First-principles data

| Compound | Symmetry | System | Theory | Remark | Result |
|---|---|---|---|---|---|
| tetragonal Nb3B2 (201) surface | P4/mbm | - | r²SCAN | on (201), with the saddle 0.79 eV below the gas | r2SCAN activation energy for H2O dissociation from the gas phase 0.00 eV |
| orthorhombic ZrMnGe (101) surface | Pnma | - | r²SCAN | on (101), with the saddle 0.67 eV below the gas | r2SCAN activation energy for H2O dissociation from the gas phase 0.00 eV |
| hexagonal Ru2B3 (10-10) surface | P6_3/mmc | - | r²SCAN | on (10−10), with the saddle 0.26 eV below the gas | r2SCAN activation energy for H2O dissociation from the gas phase 0.00 eV |
| orthorhombic ThNi2In (010) surface | Pmma | - | r²SCAN | on the ThNi side of (010), with the saddle 0.79 eV below the gas | r2SCAN activation energy for H2O dissociation from the gas phase 0.00 eV |
| orthorhombic ZrGe2 (010) surface | Cmcm | - | r²SCAN | on (010), O next to Zr, H to Ge and Zr | r2SCAN activation energy for H2O dissociation from the gas phase 0.59 eV; kinetic barrier to dissociation of surface-bound H2O with the r2SCAN meta-GGA 1.09 eV; transition-state (TS) energy for H2O splitting at the r2SCAN level 0.593 eV; r2SCAN dissociative adsorption energy of H2O (adjacent fragments) -0.09 eV |
| rhombohedral Hf4N3 (10-11) surface | R3m | - | the study of a molecule's splitting in DFT (r2SCAN, on a path from the gas that only a learned potential relaxed) | on the first side of (10−11) | r2SCAN activation energy for H2O dissociation from the gas phase 0.00 eV |
| Hf2NbIn | P4/mmm | (001) surface | r²SCAN | on the Hf side of (001), with the saddle 0.68 eV below the gas | r2SCAN activation energy for H2O dissociation from the gas phase 0.00 eV |
| Li3Cu13 | Amm2 | (111) surface | r²SCAN | on the LiCu3 side of (111), with the saddle 0.50 eV below the gas | r2SCAN activation energy for H2O dissociation from the gas phase 0.00 eV |
| Nb2C | P-3m1 | (01-11) surface | r²SCAN | on (01−11), with the saddle 0.65 eV below the gas | r2SCAN activation energy for H2O dissociation from the gas phase 0.00 eV |
| orthorhombic Sc6CoRu5 (011) surface | Immm | - | r²SCAN | on (011), with the saddle 0.83 eV below the gas | r2SCAN activation energy for H2O dissociation from the gas phase 0.00 eV |
| monoclinic Hf2Ti2C3 (31-1) surface | C2/m | - | r²SCAN | on (31−1), with the saddle 0.55 eV below the gas | r2SCAN activation energy for H2O dissociation from the gas phase 0.00 eV |
| Ta2GaC MAX phase (0001) surface | - | - | r²SCAN | on the Ta side of (0001), with the saddle 0.42 eV below the gas | r2SCAN activation energy for H2O dissociation from the gas phase 0.00 eV |
| orthorhombic Mg2Ru5B4 (100) surface | Pbam | - | r²SCAN | on (100), with the saddle 0.49 eV below the gas | r2SCAN activation energy for H2O dissociation from the gas phase 0.00 eV |
| tetragonal Ta4W2Mo3 (110) surface | I4/mmm | - | r²SCAN | on (110), with the saddle 0.37 eV below the gas | r2SCAN activation energy for H2O dissociation from the gas phase 0.00 eV |
| tetragonal HfMoN (001) surface | P4/nmm | - | r²SCAN | on (001), with the saddle 0.36 eV below the gas | r2SCAN activation energy for H2O dissociation from the gas phase 0.00 eV |
| hexagonal Nb2Co3Ge (11-22) surface | P6_3/mmc | - | r²SCAN | on (11−22), with the saddle 0.54 eV below the gas | r2SCAN activation energy for H2O dissociation from the gas phase 0.00 eV |
| C14 HfAl2 (0001) surface | - | - | r²SCAN | on the Hf side of (0001), with the saddle 0.68 eV below the gas | r2SCAN activation energy for H2O dissociation from the gas phase 0.00 eV |
| hexagonal Sc2Co3Ru (0001) surface | P6_3/mmc | - | r²SCAN | on (0001), with the saddle 0.73 eV below the gas | r2SCAN activation energy for H2O dissociation from the gas phase 0.00 eV |
| monoclinic Ta2Nb3C4 (31-2) surface | C2/m | - | r²SCAN | on (31−2), with the saddle 0.20 eV below the gas | r2SCAN activation energy for H2O dissociation from the gas phase 0.00 eV |
| cubic MgZr3 (100) surface | Pm-3m | - | r²SCAN | on the Zr side of (100), with the saddle 0.72 eV below the gas | r2SCAN activation energy for H2O dissociation from the gas phase 0.00 eV |
| NaCl-type HfC (100) surface | - | - | r²SCAN | on (100), with the saddle 0.41 eV below the gas | r2SCAN activation energy for H2O dissociation from the gas phase 0.00 eV |
| cubic ScZr3N4 (100) surface | Pm-3m | - | r²SCAN | on the ScZrN2 side of (100), with the saddle 0.56 eV below the gas | r2SCAN activation energy for H2O dissociation from the gas phase 0.00 eV |
| Hf8C3N2 | C2/m | (221) surface | r²SCAN | on (221), with the saddle 0.76 eV below the gas | r2SCAN activation energy for H2O dissociation from the gas phase 0.00 eV |
| orthorhombic Zr3GaC (011) surface | Cmcm | - | r²SCAN | on (011), with the saddle 0.98 eV below the gas | r2SCAN activation energy for H2O dissociation from the gas phase 0.00 eV |
| orthorhombic Cu6InGe (001) surface | Pmm2 | - | r²SCAN | on the CuGe side of (001), O next to Cu, H to Ge | r2SCAN activation energy for H2O dissociation from the gas phase 0.76 eV; kinetic barrier to dissociation of surface-bound H2O with the r2SCAN meta-GGA 1.18 eV; transition-state (TS) energy for H2O splitting at the r2SCAN level 0.76 eV; r2SCAN dissociative adsorption energy of H2O (adjacent fragments) 0.18 eV |
| hexagonal UCoSn (11-21) surface | P-62m | - | r²SCAN | on the CoSn side of (11−21), with the saddle 0.47 eV below the gas | r2SCAN activation energy for H2O dissociation from the gas phase 0.00 eV |
| hexagonal Ti5Sn3 (0001) surface | P6_3/mcm | - | r²SCAN | on (0001), with the saddle 0.59 eV below the gas | r2SCAN activation energy for H2O dissociation from the gas phase 0.00 eV |
| triclinic Ti2Ta3W (01-1) surface | P-1 | - | r²SCAN | on (01−1), with the saddle 0.68 eV below the gas | r2SCAN activation energy for H2O dissociation from the gas phase 0.00 eV |
| orthorhombic W3NiB3 (130) surface | Cmcm | - | r²SCAN | on (130), with the saddle 0.18 eV below the gas | r2SCAN activation energy for H2O dissociation from the gas phase 0.00 eV |
| tetragonal NbW7 (100) surface | P4/mmm | - | r²SCAN | on the NbW3 side of (100), with the saddle 0.37 eV below the gas | r2SCAN activation energy for H2O dissociation from the gas phase 0.00 eV |
| orthorhombic V3CrIr4 (221) surface | Cmmm | - | r²SCAN | on (221), with the saddle 0.68 eV below the gas | r2SCAN activation energy for H2O dissociation from the gas phase 0.00 eV |
| cubic RhInSb (110) surface | F-43m | - | r²SCAN | on (110), O next to In, H to Rh | r2SCAN activation energy for H2O dissociation from the gas phase 0.51 eV; kinetic barrier to dissociation of surface-bound H2O with the r2SCAN meta-GGA 0.89 eV; transition-state (TS) energy for H2O splitting at the r2SCAN level 0.512 eV |